Computed values

An O atom (bonded to 1 Ga and 3 Zn; 2.51 Å from the defect) at interstitial H (charge -1; as H on metal; nearest metals Zn at 1.6 Å, Zn at 1.9 Å, In at 2.5 Å, Zn at 2.7 Å and In at 2.8 Å) in a-InGaZnO4 (cooling rate 3 K/ps) was studied in r2SCAN (remark: such values missed their lab check; a learned potential made the glass; usually not the lowest form at this charge; includes a lasting rearrangement of the glass), where its ¹⁷O quadrupole coupling constant (C_Q) equals 2.01 MHz and its asymmetry ηQ of the quadrupole coupling tensor equals 0.28.